First-principles data

Fe14ZnGe (space group Cmmm) by r2SCAN meta-GGA -> worst-axis ρ0λ 16.9 ×10⁻¹⁶ Ω m², spin polarization of the current 62 %
Y3RhSi3 (space group C2/m) by r2SCAN meta-GGA -> n(Y 4d) per atom summed over filled states 2.1, centroid of the occupied Y 4d PDOS (EF = 0) -2.20 eV, n(Rh 4d) per atom summed over filled states 8.4, centroid of the occupied Rh 4d PDOS (EF = 0) -3.01 eV, n(Si 3p) per atom summed over filled states 2.9, centroid of the occupied Si 3p PDOS (EF = 0) -2.93 eV
Ca3MgSn (space group Cmcm) by r2SCAN meta-GGA -> minimum magnesium–tin bond distance d_min 3.00 Å, minimum calcium–tin bond distance d_min 3.14 Å
GaOCl (space group Pmmn) by r2SCAN+rVV10 -> ΔEf -1.80 eV atom⁻¹
Ba2LaF8 (space group I4/mmm) by r2SCAN meta-GGA -> unsigned quadrupole coupling constant (QCC) of La 23.8 MHz, highest nuclear quadrupole resonance frequency of lanthanum 5.04 MHz
NiPdSe4 (space group P2/m) by r2SCAN+rVV10 -> intensity reflection coefficient at 450 nm 64 %, intensity reflection coefficient at 550 nm 67 %, intensity reflection coefficient at 633 nm 64 %, intensity reflection coefficient at 650 nm 64 %
Al4Pu4O11 (space group Pm) by r2SCAN meta-GGA -> E_above_hull 59 meV atom⁻¹, cohesive energy (E_coh) 6.35 eV atom⁻¹, ρ 9.96 g/cm^3, E_form (SOC) -3.236 eV atom⁻¹
K2C6O4Br2·2H2O (space group P21/c) by r2SCAN+rVV10 shifted to the HSE06 gap -> calculated absorption threshold measured from the band-gap energy 0.02 eV, optical absorption edge at 10 μm⁻¹ (direct transitions only) 3.02 eV, optical absorption coefficient for vertical transitions at a wavelength of 589 nm 0.00 per μm, ideal solar conversion efficiency of a 0.5 micron thick PV cell without phonon-assisted absorption 13.7 %
CsPmSiO4 (space group P21/m) by r2SCAN meta-GGA -> ΔEf -3.10 eV atom⁻¹
CuCrHfSe4 (space group Imma) by r2SCAN meta-GGA -> shear elastic modulus 32.8 GPa, Young's modulus 86.2 GPa, Poisson coefficient 0.31, ρ 6.66 g/cm^3, incompressibility K 76.6 GPa, Ranganathan–Ostoja-Starzewski anisotropy index 0.25
NpH2Br8 (space group C2/m) by r2SCAN+rVV10 shifted to the HSE06 gap -> static index of refraction (electronic only) 2.23, high-frequency dielectric constant ε∞ 4.99, refractive index n (λ = 589 nm) 2.79, birefringence in the long-wavelength limit 0.056, birefringence at 589 nm 1.200, optical absorption edge at 1 μm⁻¹ (direct transitions only) 1.81 eV
C12H8FeMoN2O4 (space group P21/m) by r2SCAN+rVV10 -> magnetisation μ0M 0.16 T
Cs2Zr(PO4)2 (space group P-3m1) by r2SCAN meta-GGA -> hole effective mass in the ab plane 5.2 mₑ
Sc3RhPd2 (space group P4/mmm) by r2SCAN meta-GGA -> mean Bader charge on scandium atoms 1.59 e, mean Bader charge on rhodium atoms -1.68 e, mean Bader charge on palladium atoms -1.54 e
NiCu7Zn4 (space group P-1) by r2SCAN meta-GGA -> mean Bader charge on nickel atoms -0.19 e, mean Bader charge on copper atoms -0.08 e, mean Bader charge on zinc atoms 0.19 e
Rb7Au5O2 (space group Immm) by r2SCAN meta-GGA -> effective mass of electrons 0.40 mₑ
CeCuInS3 (space group Cmcm) by r2SCAN shifted to the HSE06 gap -> calculated absorption threshold measured from the band-gap energy 0.37 eV, optical absorption edge at 10 μm⁻¹ (direct transitions only) 1.86 eV, optical absorption coefficient for vertical transitions at a wavelength of 589 nm 17 per μm, ideal solar conversion efficiency of a 0.5 micron thick PV cell without phonon-assisted absorption 22.2 %
RbAgPu2Se4 (space group Cmcm) by r2SCAN+rVV10 -> Pu-projected spin moment magnitude from a calculation with spin-orbit coupling 4.67 μB, net spin moment with SOC 9.73 μB per formula unit
C7H8O2S2 (space group P21/c) by r2SCAN+rVV10 -> DOS effective mass md* of the conduction band 7.5 mₑ, CB effective density of states at 300 K 5.1e+20 cm^-3, energy separation to the next conduction band 0.00 eV, mh* 1.8 mₑ, density of states effective mass of holes 1.8 mₑ, Nv at 300 K 6.3e+19 cm^-3
NiCuSn2 (space group Pmma) by r2SCAN meta-GGA -> atomic volume 18.1 Å³/atom
ScVGe (space group P4/nmm) by r2SCAN meta-GGA -> interband contribution to ε2 at 3 eV 12, interband contribution to ε2 at 5 eV 6.6
Na4CdH6 (space group Cc) by r2SCAN shifted to the HSE06 gap -> 589 nm refractive index along an indicatrix axis inclined at 20° to a 1.69, refractive index at 589 nm at 43° to the c axis 1.71, refractive index along the b axis at 589 nm 1.71
Tl2Ag2HfSe4 (space group C2/m) by r2SCAN + SOC -> valence-band spin-splitting energy 0.00 meV, valence-band spin-splitting constant 0.00 eV Å, conduction band spin-splitting energy 0.00 meV, conduction-band spin-splitting constant α 0.00 eV Å
YRhPt2Si2 (space group P-3m1) by r2SCAN meta-GGA -> L* 79, a* 3, b* (CIELAB color) 10, C* 10
La2RuAg (space group Amm2), 99Ru Mössbauer spectroscopy by r2SCAN meta-GGA -> Ru Mössbauer shift δ (w.r.t. Ru metal) -0.33 mm/s, signed quadrupole coupling constant (QCC) of Ru 0.37 mm/s, electric field gradient (EFG) Vzz at ruthenium nuclei 4.78 ×10²¹ V/m², Ru quadrupolar asymmetry parameter ηQ 0.97
CoIrGaAl (space group P4mm) by r2SCAN meta-GGA -> absorption cross section per unit volume of a small sphere in water from 400 to 700 nm 16 μm²/μm³, absorption cross section per unit volume of a small sphere in water from 700 to 1350 nm 7.1 μm²/μm³
La2NF2 (space group P-3m1) by r2SCAN+rVV10 -> interband contribution to ε2 at 3 eV 1.5, interband contribution to ε2 at 5 eV 3.8
LiTlMoCl6 (space group C2) by r2SCAN+U+rVV10 -> minimum molybdenum–chlorine bond distance d_min 2.36 Å, minimum lithium–chlorine bond distance d_min 2.48 Å, minimum thallium–chlorine bond distance d_min 3.08 Å
Mo2Pd3Pt4 (space group C2/m) by r2SCAN meta-GGA -> DOS(EF) (with SOC) 0.57 per eV per atom
C15H15ClO6 (space group P21) by r2SCAN+rVV10 -> splitting of the top two valence bands 0.00 eV
Nb9O21(PO4) (space group I-4) by r2SCAN meta-GGA -> mean Bader charge on niobium atoms 2.91 e, mean Bader charge on phosphorus atoms 3.90 e, mean Bader charge on oxygen atoms -1.20 e
Pd2TiGe (space group I4/mmm) by r2SCAN meta-GGA -> mean Bader basin volume V_Bader of Pd 16.8 Å3, mean Bader basin volume V_Bader of Ti 9.8 Å3, mean Bader basin volume V_Bader of Ge 16.4 Å3